With r2SCAN+rVV10, we obtain for Zr4PtPd3Si4 (Pm) (remark: doubtful: it includes the strain energy of another functional's geometry) an E_f of -1.11 eV per atom.
Calculations on L10 FeNi with r2SCAN+rVV10 yield a net magnetization of 1.72 μB/atom. Experiment gives Fe0.5Ni0.5 (alloy, Fm-3m) a saturation moment per atom of 1.56 μB (single crystal, 300 K, disordered, volume magnetization).
With PBE0@PBE, we obtain for Al2GaP2As (Imm2) a theoretical VBM–CBM gap of 2.78 eV.
Calculations on substitutional Pb on the Sb site (PbSb) in BaPtSb (P-6m2) (site fraction 1/8) with revPBE (remark: doubtful: it includes the strain energy of another functional's geometry) yield a substitution energy E_sub of 1.16 eV.
With DFT-PBEsol, we obtain for the (10-10) face of α-sodium disulfide (slab thickness = 17.6 Å) a theoretical direct band gap of 1.119 eV.
With PET-OMat-S+D3(BJ) (machine-learned potential), we obtain for neutral interstitial Ga (Ga_i) in ordered In0.5Ga0.5N (Cm) (36-atom host supercell, chemical potentials taken from the elemental phases) a formation energy E_f of 4.95 eV.
With DFT-PBE, we obtain for a (001) surface slab of ZrNi (~8 Å thick) a vacuum work function of 3.89 eV.
With DFT-PBEsol, we obtain for the (010) surface of CoNiB (Ima2) (7.4 Å film) a surface energy per unit area of 3.24 J/m^2.